Computed values

compound & space group & case & functional & result \\
\hline
orthorhombic silicon(IV) selenide (SiSe$_2$) & Ibam & - & HSE06 hybrid DFT & calculated direct gap E$_g$,dir 2.692 eV \\
trigonal Al$_4$SSe$_2$Te & P3m1 & -1.5% (0001) biaxial strain & CHGNet 0.3.0+D3(BJ) (machine-learned potential) & volume 23 Å³ per atom \\
orthorhombic BiP$_3$Se$_2$Te$_4$ & Imm2 & - & DFT (PBEsol) & D$_{calc}$ 6.606 g cm⁻³; mean NN distance 2.793 Å; lattice constant a 3.994 Å; unit cell dimension b 5.802 Å; unit-cell edge length c 21.05 Å; mean distance d$_{avg}$ of the 6 nearest atoms from the P site 2.829 Å \\
trigonal AlGaSb$_2$ & P3m1 & +1.5% [1-100] uniaxial strain, lateral dimensions fixed & HSE06@PBE & calculated bandgap 0.7 eV \\